Simulation summary

Compound, Case, Functional, Wiberg bond order from Ge to the ligand's phosphoryl O, Minimum germanium–hydroxide Wiberg bond index, WBI_max(Ge–OH), Ge–O(water) Wiberg bond order
[Ge(H2PO4)(OH)3(H2O)] species in an aqueous medium, "trigonal bipyramidal, singlet, ligand bound by 1 phosphoryl O, protonated at phosphoryl O ×2; ligand, in any protonation state: phosphate", ωB97M-V/SMD//B3LYP-D4 with no outer waters, 0.54, 0.72, 0.77, 0.33